Computed values

PtPdCu₆ (P4/mmm), nickel at the palladium position (NiPd), site fraction 1/4 | PBEsol | energy of substitution 0.6 eV
ScIrRh₆ (Fm3̄m), lutetium at the scandium position (LuSc), site fraction 1/4 | r2SCAN+SOC (remark: doubtful: it includes the strain energy of another functional's geometry) | energy of substitution 0.5 eV